DFT results

Formula; Space group; Functional; Remark; Mixing energy relative to TiO2 and HfO2 in the P42/mnm structure [meV/atom]
HfTi3O8; Immm; DFT-PBE; doubtful: it includes the strain energy of another functional's geometry; 15.19
ordered Hf0.5Ti0.5O2; I41md; PBE+U+D3(BJ); -; 20.62